{"compound": "Na2Pd2PtS4", "space_group": "Immm, no. 71", "method": "DFT-HSE06", "calculated smallest direct band-gap energy Eg,dir [eV]": 1.97}
{"compound": "PdICl", "space_group": "R-3, no. 148", "method": "r²SCAN+rVV10", "net spin moment [μB per atom]": 0.00}